Calculated properties

amorphous HfO2 with 6.7 OH per nm², reaction O-H* + Ru(EtCp)2 → O-Ru(EtCp)* + EtCpH (Ru(EtCp)2 = bis(ethylcyclopentadienyl)ruthenium) at a full inhibitor layer of acetylacetone (enol) (bound by Hacac + OH* → C5H7O2* + H2O; 3.3 per nm²), less one molecule per cell,, 1.19 nm² cell / optB88-vdW//r2SCAN+rVV10 (remark: not checked against measurements; one patch of a glass that a learned potential made; the separated products may be too high) / reaction energy (from the separated reactants to the separated products) 1.02 eV
elementary step CH3OH* + * → CH3O* + H* on Ru(10-15) / optB88-vdW//rev-vdW-DF2 (remark: not checked against measurements) / reaction energy (each species adsorbed separately) -0.83 eV